First-principles data

We ran DFT (LDA) on InAl3As2Sb2 [R3m] (remark: doubtful: it includes the strain energy of another functional's geometry) and found that its formation energy is -0.25 eV per atom.